Formula & Space group & System & Theory & Remark & Maximum PF/τ at room temperature [×10¹⁰ W/(m K² s)] & Maximum PF/τ at 600 K [×10¹⁰ W/(m K² s)] & Maximum PF/τ at 900 K [×10¹⁰ W/(m K² s)] \\
\hline
BaSnS3 & Pnma & electrons & r2SCAN+SOC & The undoped crystal's own electrons and holes change the coefficient by 10 μV/K or more up to 10¹⁸ per cm³ at 900 K, and the second set's often at heavier doping and lower temperature too. Those values hang on the gap, and on giving electrons and holes the same relaxation time. r2SCAN usually makes a gap too narrow. HSE06 gives these bands a gap of 1.68 eV & 9.9 & 19 & 27 \\